Calculated properties

compound  system  method  remark  mean O 1s binding energy shift in the initial-state approximation, relative to the same atoms without the defect [eV]
amorphous InGaZnO4 of low density (4.75 g/cm³)  10 non-hydroxyl O atoms (those within 4 Å of the defect) at interstitial H (charge -1; as a hydroxyl; nearest metals In at 2.5 Å, Zn at 2.5 Å, In at 2.8 Å, Ga at 2.9 Å and In at 3.0 Å)  r2SCAN meta-GGA  not checked against measurements; a learned potential made the glass; metals trap two of the electrons, and in HSE06 such forms are almost never as stable as charge +1; without the cell's charged background, about 0.2 eV higher per unit of positive charge  -0.16